Computed values

compound  space group  system  method  remark  result
NiB4  R-3m  (11-20) surface, 10.1 Å film  vdW-DF3-opt2  -  electronic density of states near the Fermi level (within about 0.2 eV) 0.229 states/eV per atom
CuTi4InSe8  I-4m2  neutral Se vacancy (next to 1 In and 3 Ti), 28-atom cell, from the pure elements  DFT (PBEsol)  -  ΔE_f 2.16 eV
La₂InGe  Amm2  -  r²SCAN+D3(BJ)-ATM  -  formation energy per atom -0.79 eV per atom
Co2AlGe2  P-3m1  -  DFT (LDA)  doubtful: it includes the strain energy of another functional's geometry  formation energy per atom -0.41 eV per atom
InGa₃AsSb₃  Cm  -  hybrid DFT (HSE06)  -  electronic density of states near the Fermi level (within about 0.2 eV) 0.348 states/eV per atom
Ga₄GeSb₂Te  I4̄2m  Sn-for-Sb substitution (Sn_Sb), substitution level 1/10  DFT (PBEsol)  doubtful  substitutional energy 0.56 eV
IrO2  P42/mnm  Ca substituting for Ir, 1 in 8  vdW-DF-cx  -  electronic density of states near the Fermi level (within about 0.4 eV) 0.536 states/eV per atom
Hf₃MnIr₂  P4/mmm  -  mBEEF  -  theoretical energy gap 0.00 eV
ScMnGe(001)  P4/nmm  6.7 Å slab  PBEsol+SOC  -  work function φ 3.16 eV
Ir₅Al₆  C2/m  Cd-for-Al substitution (Cd_Al) (12-fold site), substitution level 1/18  hybrid DFT (HSE06)  doubtful: it includes the strain energy of another functional's geometry  substitutional energy 2.33 eV
BaSrNi₂O₆  P6̄m2  -  RPA@r²SCAN  doubtful: the cell and its end members may not have kept one structure  ΔH_mix relative to BaNiO₃ (P63/mmc) and SrNiO₃ (P63/mmc) 10.69 meV per atom
NiTa₂S₆  C2/m  freestanding sheet, 1L nanosheet  r²SCAN+rVV10  doubtful: it includes the strain energy of another functional's geometry  formation energy per atom -0.99 eV per atom
NiAl₂O₄  I4₁/amd  Zn-for-Ni substitution (Zn_Ni), substitution level 1/4  mBEEF  -  spin polarization near E_F -100 %; total spin magnetic moment of the cell 6 μ_B
La6PtSe3S2  P-1  neutral La vacancy (next to 2 Pt, 1 S and 3 Se), 36-atom cell  BEEF-vdW  -  electronic density of states near the Fermi level (within about 0.4 eV) 0.714 states/eV per atom
Cu5AgSn2Sb2  Pm  -  DFT (PBEsol)  -  bulk modulus K 98 GPa
InGa₃PAs₃(112̄0)  R3m  6.1 Å slab  HSEsol+SOC  -  theoretical energy gap 0.88 eV